DFT results

intermetallic Ti4TaAl5 (P4/mmm), (001)-plane biaxial strain: +1.6%, cell clamped out of plane by SCAN+rVV10 -> DOS within ~0.2 eV of E_F 0.724 states/eV per atom
rhombohedral LaFeO3 (R-3c), +1% uniaxial strain along [11-20] by r2SCAN meta-GGA (remark: doubtful: the cells may differ in a second way, such as a distortion that only some of them made, so their differences needn't come from the stated change) -> DOS within ~0.2 eV of E_F 0.155 states/eV per atom, spin polarization around the Fermi energy -19.36 %, energy relative to the unstrained structure -0.373 meV/atom